Crystal; Space group; System; Theory; Remark; Result
a free-standing (001) film of 6 cation layers cut from antipolar orthorhombic (Pbca) Hf0.5Zr0.5O2; -; indexed on a 10.0 × 5.2 × 5.1 Å cell, Hf and Zr in alternate planes, with 2 H2O taken up on each face per 53 Å² cell; r2SCAN+rVV10; "not checked against measurements; the bare film is only metastable; sensitive to the arrangement of H"; ionization energy shift with respect to the bare film (referenced to the bulk band edge, average of both faces) -0.86 eV
bare wurtzite ZnO(10-10); -; ordered monolayer of the carboxylic acid C7HF5O2 (R-COOH → RCOO* + H*, R = pentafluorophenyl, H* on a surface anion), 2.39 molecules per nm², 2 per cell; rev-vdW-DF2; -; "mean number of adsorbate–substrate bonds 2 per molecule; average O–Zn bond length (molecule–surface) 2.02 Å"
otherwise H-covered Si(110); -; band of the twist of SiH2 bonded to Cl and Ge (one mode per cell) at the reacting site after the step SiH2Cl2(g) → SiH2Cl* + Cl* (at two bonded surface atoms (bare Si and bare Ge)), 1.3 nm² cell; PBEsol; the product may have lower forms; harmonic vibrational frequency 664 1/cm
tetragonal zirconium(IV) silicate (ZrSiO4); I4_1/amd, no. 141; Y at the Zr position, charge 0, spin 1/2, about C1 symmetry, nucleus: Si with 4 O at 1.61 to 1.66 Å, 2.93 Å from the atom with the most spin; HSE06; "the defect's images may have set the spin's place; the isotropic part lacks core polarization"; "²⁹Si principal hyperfine coupling constant (smallest in magnitude) 11.8 MHz; ²⁹Si principal hyperfine coupling constant (intermediate in magnitude) 13.3 MHz; ²⁹Si A-tensor eigenvalue of greatest magnitude 13.6 MHz"
gaseous Sb(tBu)2; -; name: bis(tert-butyl)antimony; ωB97M-V//ωB97X-D3(BJ); not checked against measurements; adiabatic ionisation potential (AIP) 6.97 eV
a single Ir adatom on Ag(111) under 3% of biaxial tension; -; -; transition-state theory on RPBE with r2SCAN+rVV10's prefactor; "not checked against measurements; the search for paths was incomplete; a saddle lies slightly off the traced path; functionals disagree on its spin; only a scale, as the barrier is under 3 kT"; "jump rate per path along the easiest diffusion direction at 100 °C 1.5e+11 s⁻¹; jump rate per path along the easiest diffusion direction at 250 °C 3e+11 s⁻¹; jump rate per path along the easiest diffusion direction at 400 °C 4.4e+11 s⁻¹"
monoclinic hafnium(IV) oxide; P2_1/c, no. 14; defect pair of a H interstitial defect and W at the Hf position, charge +1, spin 1, about C1 symmetry, nucleus: O with 1 W at 2.01 Å and 2 Hf at 2.07 to 2.16 Å, 2.01 Å from the atom with the most spin; DD-PBE0 on HSE06 geometries; -; "isotropic ¹⁷O HFCC -0.55 MHz; anisotropic part b of the ¹⁷O hyperfine interaction (A∥ = a_iso + 2b) -2.84 MHz; electric quadrupole interaction constant eQV_zz/h of O-17 -2.31 MHz; integrated spin magnetization in the atom's Voronoi volume 0.070 electrons"
ligand swap between SiF4 and Si(CH3)3(N(CH3)2) in the gas phase, forming SiF3N(CH3)2 + SiF(CH3)3; -; -; ωB97M-V//ωB97X-D3(BJ); not checked against measurements; "heat of reaction ΔH at 298 K -33.7 kJ/mol; ΔGr at 1 bar and 100 °C -38.3 kJ/mol; ΔGr at 1 bar and 200 °C -39.5 kJ/mol; ΔGr at 1 bar and 300 °C -40.7 kJ/mol; ΔGr at 1 bar and 400 °C -42.0 kJ/mol"
α-aluminum(III) oxide; -; Ag interstitial defect, net spin 1 μB at charge 0 and 0 μB at charge -1, in a metastable form at charge 0; DD-r2SCAN; "one charge is never the lowest (negative U); such values missed their lab check"; "E_rel (q = 0, from the q = -1 geometry) 2.01 eV; Huang-Rhys parameter for charge state 0, from the relaxed geometry of charge state -1 60; effective phonon frequency ħΩ for charge state 0 in the 0/-1 configuration coordinate diagram 29 meV; E_rel (q = -1, from the q = 0 geometry) 1.94 eV; Huang-Rhys parameter for charge state -1, from the relaxed geometry of charge state 0 39; effective phonon frequency ħΩ for charge state -1 in the 0/-1 configuration coordinate diagram 44 meV"
alpha-gallium mononitride; -; defect pair of Zn at the Ga position and Mg at the Ga position, charge 0, spin 1, about Cs symmetry, nucleus: Zn with 4 N at 1.97 to 2.08 Å, part of the defect, 2.08 Å from the atom with the most spin; HSE06; "probably depends on the cell's size; the isotropic part lacks core polarization"; "isotropic part of the zinc-67 hyperfine coupling -33.5 MHz; Zn-67 anisotropic HFCC A_dip (A∥ = A_iso + 2A_dip) 2.63 MHz"
wurtzite-structured Al0.86B0.14N(0001) thin film with tungsten-terminated WN(0001) top and bottom electrodes shorted together; -; 8 cation planes thick, ordered alloy with zigzag chains of the rarer cation, NiAs-type WN strained to fit the film, single domain, at the interface that the polarization points toward; r2SCAN+rVV10; "not checked against measurements; the electrode is strained by up to 5.5%; an interface reacted"; "distance between the film's outermost cation plane and the first electrode plane 2.61 Å; out-of-plane buckling of the electrode's atomic layer adjacent to the film 1.21 Å; areal charge density σ of the nearer electrode half from Bader analysis -4.00 e/nm²; average Bader charge per N atom in the film's outermost N layer -2.34 e; maximum height of the film's N atoms above its outermost cation plane -0.37 Å"
monoclinic (P21/c) Hf0.5Zr0.5O2 with Y on 6.25% of cation sites and H on 3.12% of anion sites; -; stress-free, one quasi-random Hf15Zr15Y2O62H2 cell; LDA; not checked against measurements; "shortest lattice parameter of the pseudocubic cell 5.090 Å; length of the middle pseudocubic axis 5.159 Å; longest edge of the pseudocubic cell 5.251 Å"